| crystal | space group | case | functional | remark | result |
|---|---|---|---|---|---|
| 4H-CSi | - | point defect In(C), 4H, C(h) site, charge state +2, 3 unpaired electrons, free-carrier scattering neglected, defect concentration 1×10²⁰ cm⁻³, directionally averaged | r2SCAN + T-matrix and Boltzmann transport | this method missed its lab check on dopants that give free carriers; the defect's scattering is probably a little low; leaves out scattering by the defect's spin or reorientation | lattice thermal conductivity at 300 K with a boundary scattering length of 20 nm 23.7 W m-1 K-1; lattice thermal conductivity at 300 K with a boundary scattering length of 100 nm 49.6 W m-1 K-1; lattice thermal conductivity at 300 K with a boundary scattering length of 1000 nm 81.6 W m-1 K-1 |
| C | Fd-3m | Cu on C's site, charge -1, 2 unpaired electrons, no free-carrier scattering, 1e20 defects/cm³ | HSE06 (partly with r2SCAN force constants) + T-matrix and Boltzmann transport | the same calculation in r2SCAN missed its lab check on dopants that give free carriers; leaves out scattering by the defect's spin or reorientation; rough, as its spin state depends on the k-points | lattice thermal conductivity at 300 K with a boundary scattering length of 20 nm 60.7 W m-1 K-1; lattice thermal conductivity at 300 K with a boundary scattering length of 100 nm 150 W m-1 K-1; lattice thermal conductivity at 300 K with a boundary scattering length of 1000 nm 255 W m-1 K-1 |
| GaInO4Zn | R3m, #160 | point defect Er(Zn), ordered approximant, 1e20 defects/cc, each with charge +1, excl. free-carrier scattering, directional avg. | HSE06 (partly with r2SCAN force constants) + T-matrix and Boltzmann transport | the same calculation in r2SCAN missed its lab check on dopants that give free carriers; the defect's scattering is probably a little low; the real, disordered material conducts heat much less well | lattice thermal conductivity at 300 K with a boundary scattering length of 20 nm 5.06 W m-1 K-1; lattice thermal conductivity at 300 K with a boundary scattering length of 100 nm 8.12 W m-1 K-1; lattice thermal conductivity at 300 K with a boundary scattering length of 1000 nm 12.9 W m-1 K-1 |
| wurtzite AlN | P6_3mc, #186 | point defect H(N), q = -1, spin 1/2, relaxed to a structure like H_i + adjacent vacancy, phonon-electron scattering omitted, mean over directions | r2SCAN + T-matrix and Boltzmann transport | this method missed its lab check on dopants that give free carriers; the defect's scattering is probably a little low; leaves out scattering by the defect's spin or reorientation; the change in the bonds probably reaches beyond the atoms calculated | lattice thermal conductivity (LTC) with 1 × 10^17 defects/cm^3 at T = 300 K 342 W m-1 K-1; phonon heat conductivity for 1 × 10¹⁸ defects per cubic centimetre at 300 K 326 W m-1 K-1; phonon contribution to the thermal conductivity at 300 K with 1 × 10¹⁹ defects per cm³ 246 W m-1 K-1; 300 K lattice thermal conductivity at a defect density of 1E20 cm-3 105 W m-1 K-1 |
| monoclinic Ga2O3 | - | point defect Si(Ga), orientational average, q = +1 defects at 1x10^20 cm^-3 on fourfold (tetrahedral) Ga sites, ignoring scattering from mobile carriers | PBEsol (partly with r2SCAN force constants) + T-matrix and Boltzmann transport | the same calculation in r2SCAN missed its lab check on dopants that give free carriers | κL (300 K, defect mass perturbation only) 16.5 W m-1 K-1 |
| sapphire (Al2O3) | - | point defect Sb(Al), defect charge -2, with off-site relaxation of Sb, no phonon scattering by electrons or holes, mean over crystal directions | HSE06 (partly with r2SCAN force constants) + T-matrix and Boltzmann transport | the same calculation in r2SCAN missed its lab check on dopants that give free carriers; the defect's scattering is probably a little low; may not be converged in the phonon mesh; the change in the bonds probably reaches beyond the atoms calculated | lattice thermal conductivity (LTC) with 1 × 10^17 defects/cm^3 at T = 300 K 37.3 W m-1 K-1; phonon heat conductivity for 1 × 10¹⁸ defects per cubic centimetre at 300 K 36.9 W m-1 K-1; phonon contribution to the thermal conductivity at 300 K with 1 × 10¹⁹ defects per cm³ 33.9 W m-1 K-1; 300 K lattice thermal conductivity at a defect density of 1E20 cm-3 22.5 W m-1 K-1; 300 K lattice thermal conductivity at a defect density of 1E21 cm-3 9.56 W m-1 K-1 |
| zinc blende Ge0.5Si0.5 | - | point defect Ca(Ge), ordered supercell, defect charge -2, Ca displaced from the lattice site after relaxation, excluding scattering by free carriers | r2SCAN + T-matrix and Boltzmann transport | this method missed its lab check on dopants that give free carriers; the real, disordered material conducts heat much less well; rough, as an atom is too loosely held to be harmonic | lattice thermal conductivity (LTC) with 1 × 10^17 defects/cm^3 at T = 300 K 126 W m-1 K-1; phonon heat conductivity for 1 × 10¹⁸ defects per cubic centimetre at 300 K 113 W m-1 K-1; phonon contribution to the thermal conductivity at 300 K with 1 × 10¹⁹ defects per cm³ 72.6 W m-1 K-1; 300 K lattice thermal conductivity at a defect density of 1E20 cm-3 28.7 W m-1 K-1 |
| Si-I | - | point defect F(Si), q = 0, S = 1/2, F displaced from the lattice site, akin to an interstitial–vacancy complex, defect density 1e20 cm⁻³ | HSE06 (partly with r2SCAN force constants) + T-matrix and Boltzmann transport | the same calculation in r2SCAN missed its lab check; leaves out scattering by the defect's spin or reorientation; rough, as its spin state depends on the k-points; rough, as an atom is too loosely held to be harmonic | κL (300 K, defect mass perturbation only) 166 W m-1 K-1; phonon thermal conductivity at 300 K with defect-induced force-constant changes but no mass difference 50.3 W m-1 K-1 |